DFT results

crystal  case  functional  remark  result
gas-phase addition reaction Ru[C(CH2)3](CO)2 + N2H4 → Ru(NH2)2[C(CH2)3](CO)2  tmm: trimethylenemethane  r2SCAN-D4//ωB97X-D3(BJ)  the same calculation in ωB97M-V missed its lab check on activation energies; spin-contaminated  enthalpy of the singlet transition state relative to the separated reactants at 298 K 133.7 kJ/mol
gas-phase reaction CH3CH2SH + cyclo[OSiH2OSiH2OSiH2] → CH3CH2SSiH2OSiH2OSiH2OH  second reactant: a molecular model of a siloxane ring of three Si; surface modeled: silica  CCSD(T)//ωB97X-D3(BJ)  not checked against measurements  enthalpy of the singlet transition state relative to the separated reactants at 298 K 137.4 kJ/mol
gas-phase reaction VOCl3 + H2O → VOCl2(OH) + HCl  -  r2SCAN-D4//PBE0-D3(BJ)  not checked against measurements; the barrier from the reactants' complex may be much higher  enthalpy of activation at 298 K (one step, relative to separated reactants) 44.5 kJ/mol
gas-phase reaction InH2(tBu) → InH3 + Me2C=CH2  -  PBE0-D3(BJ)  not checked against measurements  ΔH‡_298K for a single step 143.1 kJ/mol; single-step entropy of the transition state relative to the reactants at 298 K and 1 bar -18 J/(mol K)
the gas-phase ligand exchange PtCl2(CO)2 + SiH3N(CH3)2 → Pt(N(CH3)2)Cl(CO)2 + SiH3Cl  -  ωB97M-V//ωB97X-D3(BJ)  not checked against measurements  enthalpy of the singlet transition state relative to the separated reactants at 298 K 43.2 kJ/mol
gas-phase reaction TeH(OEt) → TeH(OH) + C2H4  -  PBE0-D3(BJ)  not checked against measurements  ΔH‡_298K for a single step 231.0 kJ/mol; single-step entropy of the transition state relative to the reactants at 298 K and 1 bar 4 J/(mol K)
the gas-phase reaction InH2(NEtMe) → InH + HNEtMe  -  r2SCAN-D4//PBE0-D3(BJ)  not checked against measurements  ΔH‡_298K for a single step 170.9 kJ/mol
gas-phase reaction Si(OCH3)3(CH2CH2CH3) + SiH3NHSiH3 → Si(OCH3)2(N(SiH3)2)(CH2CH2CH3) + CH3OH  second reactant: a molecular model of an imide bridge; surface modeled: silicon nitride  ωB97M-V//ωB97X-D3(BJ)  not checked against measurements  enthalpy of the singlet transition state relative to the separated reactants at 298 K 124.0 kJ/mol
the gas-phase reaction SiBr2(CH3)2 → SiBr(CH2)(CH3) + HBr  -  ωB97M(2)//PBE0-D3(BJ)  the same calculation in ωB97M-V missed its lab check on main-group barriers; the saddle lies below the separated products  activation enthalpy ΔH‡ at 298 K, one step 318.7 kJ/mol
exchange reaction TiBr4(g) + Si2H6(g) → TiHBr3(g) + SiH3SiH2Br(g)  -  PW6B95-D3(BJ)//ωB97X-D3(BJ)  not checked against measurements  enthalpy of the singlet transition state relative to the separated reactants at 298 K 104.8 kJ/mol
gas-phase reaction MoOF4 + Si(OOH)(OSiH3)3 → MoO(OOSi(OSiH3)3)F3 + HF  second reactant: a molecular model of a hydroperoxide; surface modeled: silica  PBE0-D3(BJ)//ωB97X-D3(BJ)  not checked against measurements; another of the model's groups binds in the highest saddle, which may lie too low  enthalpy of the singlet transition state relative to the separated reactants at 298 K 25.5 kJ/mol
the gas-phase reaction Mo(NMe2)4 + HF → MoF(NMe2)3 + HNMe2  -  ωB97M(2)//ωB97M-V  not checked against measurements; the reactants first form a complex; a lower saddle may have been missed; the barrier from the reactants' complex may be much higher  enthalpy of activation at 298 K (one step, relative to separated reactants) -42.1 kJ/mol
the gas-phase ligand exchange WF6 + SiH2Cl2 → WHF5 + SiHCl2F  -  ωB97M-V//ωB97X-D3(BJ)  not checked against measurements  enthalpy of the singlet transition state relative to the separated reactants at 298 K 103.8 kJ/mol
gas-phase reaction GaH2Cl → GaH + HCl  -  ωB97M(2)//PBE0-D3(BJ)  not checked against measurements  ΔH‡_298K for a single step 233.0 kJ/mol
gas-phase reaction AsH2(OtBu) → AsH + tBuOH  -  r2SCAN-D4//PBE0-D3(BJ)  not checked against measurements; the products need a change of spin  ΔH‡_298K for a single step 190.9 kJ/mol
gas-phase conversion of SiH2Cl2 to SiHCl2OOH via protonolysis by H2O2 with release of H2  -  PBE0-D3(BJ)//ωB97X-D3(BJ)  the same calculation in ωB97M-V missed its lab check on activation energies  enthalpy of the singlet transition state relative to the separated reactants at 298 K 117.8 kJ/mol